Calculated properties

[a mean-field microkinetic model on RPBE//rev-vdW-DF2 (worse than guessing on published processes)] thermal ALD of iridium on the Ir(100) surface from sequential doses of (methylcyclopentadienyl)(1,3-cyclohexadiene)iridium(I) and HCOOH, doses: 10 Pa for 2 s then 100 Pa for 10 s, with 5 s purges, chd: 1,3-cyclohexadiene (remark: this model missed its lab check; the precursor already loosens a ligand as it lands; the model has no sink for the precursor's carbon, so any that stays limits growth; no growth of Ir; that may be false, as this functional puts deposition too far uphill): net number of Ir atoms deposited per unit area per cycle at 100 °C = 0.00 atoms/nm²